Calculated properties

Crystal, Method, Remark, Result
Fm-3m PtSn2(110) on Cc Cu2SiS3(010), r2SCAN+rVV10, this method failed a lab check: work of separation, work of separation 0.644 J/m²
film of tetragonal AgAlSe2(101) on tetragonal LaOF(100), r2SCAN+rVV10, -, work of separation 0.907 J/m²; shortest distance across 1.73 Å; interface dipole 1.86 eV
"R-3m AgScO2(11-20) on P63mc ZnO(10-10), fit 3", r2SCAN+rVV10, -, work of separation 1.97 J/m²; shortest distance across 1.98 Å; interface dipole -1.26 eV
film of CuAu-I-type MnPt(110) on orthorhombic BaB2Se6(001), r2SCAN+rVV10, this method failed a lab check: work of separation, work of separation 1.24 J/m²
K(110) on Hf-ended SrHfO3(101) (orthorhombic perovskite structure), r2SCAN+rVV10, this method failed a lab check: a work of adhesion's change between two substrates, work of separation 0.690 J/m²; work of adhesion (at most twice the metal's surface energy) 0.265 J/m²; contact angle 0 degrees
film of rhombohedral RbTmO2(10-14) on monoclinic InNbO4(110), r2SCAN+rVV10, -, work of separation 1.27 J/m²; shortest distance across 2.06 Å; interface dipole -2.09 eV
film of rhombohedral PdCoO2(0001) on 413 MAX phase AlTi4N3(0001), r2SCAN+rVV10, -, work of separation 6.43 J/m²; shortest distance across 2.34 Å; contact potential -0.483 eV
P42/mnm GeO2(101) on C2/c LaNbO4(110), r2SCAN+rVV10, -, work of separation 1.11 J/m²; shortest distance across 1.85 Å; interface dipole 2.64 eV
film of hexagonal Nb2AlC(0001) on corundum-type Cr2O3(0001), r2SCAN+rVV10, this method failed a lab check: work of separation, work of separation 2.77 J/m²
Imma MgB7(011) on I-42d CuInSe2(101), r2SCAN+rVV10, -, work of separation 1.79 J/m²; shortest distance across 2.09 Å; interface dipole 0.395 eV
Ru(0001)/quartz-structured SiO2(0001) interface, r2SCAN+rVV10, this method failed a lab check: a work of adhesion's change between two substrates, work of separation 0.340 J/m²; work of adhesion (at most twice the metal's surface energy) 0.338 J/m²; contact angle 154 degrees
C2/m Ni3Sn4(100) on Cmcm CaPtO3(011), r2SCAN+rVV10, this method failed a lab check: work of separation, work of separation 2.54 J/m²
film of tetragonal Zr3Te(110) on orthorhombic PrScO3(100), r2SCAN+rVV10, this method failed a lab check: work of separation, work of separation 2.18 J/m²
P63/mmc Be(0001) on F-43m GaAs(110), r2SCAN+rVV10, this method failed a lab check: work of separation, work of separation 1.24 J/m²
Sn(100)/ZnTiO3(10−14) interface, r2SCAN+rVV10, this method failed a lab check: a work of adhesion's change between two substrates, work of separation 0.540 J/m²; work of adhesion (at most twice the metal's surface energy) 0.537 J/m²; contact angle 95.5 degrees
"film of hexagonal Nb5N6(10-12) on face-centered cubic Au(110), coincidence cell 3", r2SCAN+rVV10, -, work of separation 1.89 J/m²; shortest distance across 2.08 Å; contact potential -1.56 eV
Sb(0001)/Ta-terminated Ta2N(0001) interface, r2SCAN+rVV10, -, work of separation 2.76 J/m²; work of adhesion (at most twice the metal's surface energy) 0.601 J/m²; contact angle 0 degrees; spacing 2.15 Å
"film of α-Al(100) on orthorhombic BaAu2P4(111), coincidence cell 3", r2SCAN+rVV10, this method failed a lab check: work of separation, work of separation 1.79 J/m²
film of layered LiNbO2(0001) on ferroelectric orthorhombic HfO2(210), r2SCAN+rVV10, -, work of separation 1.72 J/m²; shortest distance across 1.76 Å; interface dipole -2.36 eV
Pm-3m YZn(111) on R-3m B(10-11), r2SCAN+rVV10, this method failed a lab check: work of separation, work of separation 3.93 J/m²
Ir(001)/polar orthorhombic hafnia-structured HfO2(210) interface, r2SCAN+rVV10, this method failed a lab check: a work of adhesion's change between two substrates, work of separation 2.05 J/m²; work of adhesion (at most twice the metal's surface energy) 2.05 J/m²; contact angle 115 degrees
"film of kesterite-type Cu2ZnGeTe4(100) on monoclinic Ga2O3(100), coincidence cell 2", r2SCAN+rVV10, -, work of separation 0.205 J/m²; shortest distance across 3.08 Å; interface dipole -0.405 eV
film of GaSe(0001) [P63/mmc] on tetragonal CuInS2(101), r2SCAN+rVV10, -, work of separation 0.209 J/m²; shortest distance across 3.32 Å; interface dipole -0.0529 eV
film of orthorhombic NbB(010) on orthorhombic Ca2SnO4(101), r2SCAN+rVV10, this method failed a lab check: work of separation, work of separation 2.00 J/m²
"film of rhombohedral Ni3S2(10-11) on fcc Cu(111), coincidence cell 2", r2SCAN+rVV10, -, work of separation 1.93 J/m²; shortest distance across 2.25 Å; contact potential -0.246 eV
Fm-3m Au(111) on R-3c TeO3(0001), r2SCAN+rVV10, this method failed a lab check: work of separation, work of separation 1.60 J/m²
film of orthorhombic ScAlN2(010) [wurtzite (10-10)] on monoclinic ScNbO4(010), r2SCAN+rVV10, -, work of separation 1.75 J/m²; shortest distance across 2.13 Å; interface dipole -0.905 eV
film of hexagonal NbSi2(10-10) on orthorhombic LaLuO3(100), r2SCAN+rVV10, this method failed a lab check: work of separation, work of separation 1.79 J/m²
film of hexagonal MoP(0001) on bct Pa(110), r2SCAN+rVV10, -, work of separation 4.93 J/m²; shortest distance across 2.84 Å; contact potential 0.585 eV
film of monoclinic SrSiO3(10-1) on rhombohedral Sb2Te3(0001), r2SCAN+rVV10, -, work of separation 0.294 J/m²; shortest distance across 3.00 Å; interface dipole -0.0381 eV
film of B2 YbIn(100) on tetragonal CuMnAs(001), r2SCAN+rVV10, -, work of separation 2.85 J/m²; shortest distance across 2.66 Å; contact potential -0.573 eV
"film of defect chalcopyrite ZnAl2Te4(001) on tetragonal GeO2(110), coincidence cell 2", r2SCAN+rVV10, -, work of separation 0.531 J/m²; shortest distance across 1.87 Å; interface dipole 0.223 eV